Within PBE+D3(BJ), Al4Te2SeS in P3m1 is found to have an enthalpy of formation of -0.48 eV atom⁻¹.

orthorhombic Co2NiSi6 in No. 71 was studied in PBE, where its V/N equals 12.9 A^3/atom.

When SiC (phase not stated) is measured, the Knoop hardness is 2600 kgf/mm², or 25.5 GPa (298 K), the longitudinal speed of sound is 12.2 km/s (ceramic, average over several tests, plate impact tests), the transverse speed of sound is 7640 m/s (ceramic, density 3.1 g/cm3, acoustic microscopy pulse echo) and the Debye temperature is 1200 K (298 K). When SiC (α (mainly 6H), P63mc) is measured, the Poisson's ratio is 0.16 (ceramic, hot-pressed, Al-based sintering aid, ultrasonic wave speeds). 8H-SiC in No. 186 (input structure in space group P63mc) was studied in PET-MAD-S 1.6 (machine-learned potential), where its elastic stiffness constant C44 equals 149.2 GPa, its Poisson's ratio (Hill) equals 0.172, its Vickers hardness (empirical model) equals 25.97 GPa, its longitudinal wave velocity of the polycrystalline aggregate equals 11.62 km/s, its S-wave velocity of the polycrystalline material equals 7.312 km/s and its Debye characteristic temperature from elastic data equals 1100 K.

monoclinic WMo3N4 in No. 12 was studied in PBE, where its V/N equals 10.1 A^3/atom.

tetragonal Ga2AsBi in No. 115 (biaxially strained by -2.25% in the (110) plane, cell otherwise fixed) was studied in SevenNet-0 (machine-learned potential), where its minimum optical phonon frequency ω_min at the Γ point (imaginary modes negative) equals 56.05 cm-1.

Within PET-OMAD-S (machine-learned potential), CsCaIBr2 in P4/mmm is found to have an enthalpy of formation of -1.98 eV atom⁻¹.

orthorhombic Li5MnF8 in No. 65 was studied in PBE+U, where its max. atomic spin moment m_s equals 3.810 Bohr magnetons.

rhombohedral BiSbSeTe2 in No. 160 (+3.6% (0001) biaxial strain) was studied in PET-OMat-S+D3(BJ) (machine-learned potential) (remark: without LO-TO splitting), where its top zone-centre optical mode equals 159 cm-1.

orthorhombic ZrTiO4 in No. 65 (uniaxially strained by +0.75% along [001]) was studied in PBE, where its longest center-to-vertex distance in the Ti coordination polyhedron equals 2.018 Å and its mean lateral strain ε_lat equals -0.253 %.

Within PBE+D3(BJ), trigonal Ga4Se3S in No. 156 (P3m1 ordering, 17% unlike pairs) is found to have a V/N of 23.6 A^3/atom.

Within r²SCAN, hexagonal LuLaRu6Si4 in No. 191 (-3% (0001) biaxial strain) is found to have a V/N of 15.6 A^3/atom.

Within PBE, Ti5Cr2Rh in I4/mcm is found to have a max. atomic spin moment m_s of 1.130 Bohr magnetons.

tetragonal AgCuIn4 in No. 97 (-1% (110) biaxial strain) was studied in PBEsol, where its cell parameter a equals 6.789 Å, its cell parameter along the c axis equals 5.291 Å, its ρ equals 8.591 g/cm3, its average nearest-neighbor distance equals 2.803 Å, its shortest bond length from Cu to its first coordination sphere equals 2.646 Å and its longest center-to-vertex distance in the Cu coordination polyhedron equals 2.899 Å.

monoclinic TiTa5Ru6 in No. 10 (-3% (010) biaxial strain) was studied in PBE, where its N(E) within ~0.4 eV of E_F equals 0.632 states/eV per atom, its energy relative to the unstrained structure equals 37.68 meV per atom and its half-trace of the in-plane stress tensor (compression negative) equals -13.34 GPa.

NbTi2Si6 in C222 was studied in PW91, where its N(E) within ~0.2 eV of E_F equals 0.311 states/eV per atom.

Within PBEsol, CuPt-type Ga2AsSb (at 4.5 GPa) is found to have a V/N of 24.0 A^3/atom.

Within PBEsol, HfZr3O8 in Pmm2 (+2% uniaxial strain along [010]) is found to have a cell parameter a of 3.538 Å, a cell length b of 7.297 Å, a cell parameter along the c axis of 5.157 Å, a ρ of 7.235 g/cm3, an average nearest-neighbor distance of 2.070 Å and a shortest bond length from Hf to its first coordination sphere of 2.053 Å.

Measurements on InN (P63mc) find a Debye temperature of 660 K (calorimetric, fit over narrow temperature range, heat capacity Debye fit). rocksalt InN was studied in PET-MAD-S 1.6 (machine-learned potential), where its longitudinal wave velocity of the polycrystalline aggregate equals 6.220 km/s, its S-wave velocity of the polycrystalline material equals 3.531 km/s and its Debye characteristic temperature from elastic data equals 502.4 K.

Within PBE, tetragonal Pb3ZrTi2O9 in No. 99 (+1.2% (100) biaxial strain) is found to have a cell parameter along the c axis of 14.30 Å, a ρ of 7.188 g/cm3, an average nearest-neighbor distance of 2.033 Å, a shortest bond length from O to its first coordination sphere of 1.736 Å, a longest center-to-vertex distance in the O coordination polyhedron of 2.091 Å and a strain along the (100) plane normal of -0.860 %.

Within PBEsol, InGaPSb in P3m1 (+2% biaxial strain in the (0001) plane, other dimensions held) is found to have a N(E) within ~0.2 eV of E_F of 0.145 states/eV per atom, an energy relative to the unstrained structure of 7.382 meV per atom and a half-trace of the in-plane stress tensor (compression negative) of 2.183 GPa.

Ta2Mo4Co7 in R3m was studied in MACE-MPA-0 (machine-learned potential) (remark: without LO-TO splitting), where its top zone-centre optical mode equals 280 cm-1.

trigonal LaAlP2 in No. 156 was studied in PBE, where its V/N equals 28.1 A^3/atom.

Within PBE+D3(BJ), monoclinic Hf2ZrSnS8 in No. 10 is found to have an enthalpy of formation of -1.38 eV atom⁻¹.

monoclinic RuRhCo2 in No. 8 (-2% (010) biaxial strain) was studied in PBEsol, where its magnetization M equals 0.72 Bohr magnetons per atom.

Within PBE+D3, Na4PNBr2 in P3m1 (on the lattice of Na4PNCl2) is found to have a N(E) within ~0.2 eV of E_F of 0.176 states/eV per atom.

Within PBE, Au2Ag3Pd3In2 in Pm (Pm order with 67% unlike pairs) is found to have a N(E) within ~0.2 eV of E_F of 0.305 states/eV per atom.

monoclinic NbV3O8 in No. 10 (shear strain of +1.2% between the [100] and [010] directions) was studied in MACE-MPA-0 (machine-learned potential), where its energy relative to the unstrained structure equals 0.391 meV per atom and its shear stress τ equals 0.949 GPa.

rocksalt LaAs (-1% (110) biaxial strain) was studied in PBE+D4 (remark: doubtful), where its N(E) within ~0.2 eV of E_F equals 0.118 states/eV per atom.

Within PBE+D3(BJ), orthorhombic AlGaAsP in No. 25 (-1.2% (010) biaxial strain) is found to have a hole eff. mass (directional harmonic avg.) of 0.229 m_0.

As measured, unstrained Sb2S3 (Pnma) has an electronic permittivity of 9.5 (along c, 320 K, infrared reflectance). As measured, unstrained Sb2S3 (amorphous) has a refractive index of 3.148 (at 633 nm, ellipsometry). monoclinic Sb2S3 in No. 12 (+3% (001) biaxial strain) was studied in PBE+D3(BJ) (remark: doubtful), where its ε_∞ (isotropic average) equals 13.82 and its n_∞ (orientational average) equals 3.718.

Within LDA, a two-dimensional (2D) nanosheet of SnTe is found to have a computed E_g of 0.48 eV.

Within PBE, rhombohedral InAlO3 in No. 161 is found to have a V/N of 10.6 A^3/atom.